Computed values

r2SCAN meta-GGA run on TbGa (Cmcm) finished: site moments without 4f moments (Tb) = 0.09 μB